Computed values

MgYB₈ (space group Cmmm)
functional: DFT (r2SCAN)
atomic volume: 10 Å^3/atom